First-principles data

A surface Mo atom (bonded to O and 10 Mo, and to N of the adsorbate; 1.1 Å below the adsorbate-free surface's top heavy atom; one of 2 alike) beside intact adsorbed Zr(NMe2)4 on (110) surface of molybdenum with a 2×1 superstructure of oxygen in threefold hollows at half-monolayer coverage (coverage 0.89 per nm²) was studied in r2SCAN on r2SCAN+rVV10 geometries (remark: partly dissociated, with a bond stretched by over 18%), where its ground-state q_Bader(Mo) equals 0.58 e and its QTAIM charge of Mo in the presence of the core hole, including the hole's charge equals 0.14 e.